crystal	symmetry	functional	result	experiment
Na2VO2(PO4)	P21/c	r2SCAN	number of electrons in occupied 3d states per V atom 3.0; centroid of the occupied V 3d PDOS (E_VBM = 0) -2.70 eV; number of electrons in occupied 3p states per P atom 1.0; centroid of the occupied P 3p PDOS (E_VBM = 0) -4.71 eV; number of electrons in occupied 2p states per O atom 4.9; centroid of the occupied O 2p PDOS (E_VBM = 0) -2.15 eV	-
RuS3O9	Cc, monoclinic	HSE06	calculated minimum direct band gap 2.85 eV; calculated Eg^SOC 2.75 eV	-
Bi3Pd2	R-3c, rhombohedral	r2SCAN+rVV10	ratio of absorption cross-section to particle volume for a small sphere suspended in water at wavelengths of 400 to 700 nm 16 μm²/μm³; ratio of absorption cross-section to particle volume for a small sphere suspended in water at wavelengths of 700 to 1350 nm 2.5 μm²/μm³	-
Sn4Ni4La3	Immm, orthorhombic	r2SCAN	La 5d partial density of states at the Fermi level per eV per La atom 0.79; La 4f partial density of states at the Fermi level per eV per La atom 0.076; Ni 3d partial density of states at the Fermi level per eV per Ni atom 0.72; Sn 5s partial density of states at the Fermi level per eV per Sn atom 0.020; Sn 5p partial density of states at the Fermi level per eV per Sn atom 0.52	-
V2O5	C2/m, monoclinic	r2SCAN+rVV10	C46 -0.3 GPa	-
Al3PdMg	Pnma, orthorhombic	r2SCAN	ratio of absorption cross-section to particle volume for a small sphere suspended in water at wavelengths of 400 to 700 nm 11 μm²/μm³; ratio of absorption cross-section to particle volume for a small sphere suspended in water at wavelengths of 700 to 1350 nm 3.2 μm²/μm³	-
Ga3PdMg2	P63/mmc, hexagonal	r2SCAN	C11 133 GPa; C12 71.5 GPa; C13 53.7 GPa; C33 175 GPa; C44 35.9 GPa	-
Zn8MgSc2	Immm, orthorhombic	r2SCAN	number of electrons in occupied 3d states per Sc atom 2.5; mean energy of the filled scandium 3d states measured from the Fermi level -1.94 eV; number of electrons in occupied 3d states per Zn atom 10; mean energy of the filled zinc 3d states measured from the Fermi level -7.70 eV	-
WMnSr2O6	P21/c, monoclinic	r2SCAN+U	bulk/shear modulus ratio 2.18; longitudinal wave velocity 5.86 km/s; transverse speed of sound 3.13 km/s; mean sound velocity vm 3.49 km/s; ΘD 442 K; minimum lattice thermal conductivity 1.2 W/(m K)	-
ZnNi3Mg2	R-3m, rhombohedral	r2SCAN	volume 13.4 Å^3/atom	-
TlNO3-III	-	r2SCAN	enthalpy of formation -0.59 eV/atom	formation enthalpy = -58.01 kcal/mol (298 K)
PtCa2Ge	P21/m, monoclinic	r2SCAN	width of the hyperbolic frequency range 0.00 eV; mean imaginary dielectric constant ε₂ due to interband transitions at wavelengths of 800 to 2500 nm 21	-